First-principles data

isolated O2 molecule on unsupported graphene with a V6 pore (one hexagon removed) terminated by 6 H atoms, one per edge atom, at the saddle point for passage through the sheet | r2SCAN+rVV10 (remark: within the noise) | imaginary wavenumber along the path with the sheet held still 48 cm-1